the reaction Mo((CH3)3CN)2(N(CH3)2)2* → Mo((CH3)3CN)2(CH3NCH2)(N(CH3)2)* + H* on Mo(321) precovered with 5.4 Al per nm², 1.67 nm² cell
functional: harmonic transition-state theory on optB88-vdW//rev-vdW-DF2
remark: the same calculation in rev-vdW-DF2 missed its lab check on clean surfaces' barriers; may be too fast, as any rise to the separated fragments isn't counted
log10 of the forward rate coefficient in s⁻¹ at 200 °C: 8.9
log10 of the forward rate coefficient in s⁻¹ at 300 °C: 9.7
log10 of the forward rate coefficient in s⁻¹ at 400 °C: 10.3
log10 of the reactive sticking coefficient at 300 °C: 0.0

Ga vacancy (V_Ga) near the heterojunction of pseudomorphic Al₀.₂₅Ga₀.₇₅N with GaN(0001), 1.0 Å into the GaN from interface 1, the Ga face, (0001), of GaN against Al0.25Ga0.75N, at a site bonded to 4 N
functional: HSE06
remark: one site in one model; a metastable level; the defect moves or rebonds away from this site; a broken-symmetry spin state; this method missed its lab check
(+2/+1) charge transition level above the VBM of GaN: 0.87 eV
trap depth below the GaN conduction band edge, +2/+1 transition: 2.34 eV
(+2/+1) charge transition level above the VBM of Al₀.₂₅Ga₀.₇₅N: 1.09 eV
trap depth below the Al₀.₂₅Ga₀.₇₅N conduction band edge, +2/+1 transition: 2.62 eV

cassiterite (tin dioxide), point defect Mo_Sn, net spin 0 μB at charge +2 and 1 μB at charge +1
functional: r²SCAN
total mass-weighted distortion ΔQ (+2/+1): 1.76 amu^½ Å
largest atomic displacement between the +2 and +1 charge states: 0.09 Å

formation of RhCl₂* and Cl* from RhCl₃* on the Al/Rh-terminated RhAl(110) slab with C₂H₅ preadsorbed at a surface density of 4.9 nm⁻², 1.01 nm² cell
functional: RPBE//rev-vdW-DF2
remark: the layer rearranges into a higher form than its reference, and a lower one may exist; further bonds break past the saddle
E_a from the adsorbed reactant: 0.42 eV
E_TS relative to the gas-phase reactant: -0.57 eV
coverage-induced shift of the transition-state energy from its clean-surface value, both relative to the gas phase: 2.39 eV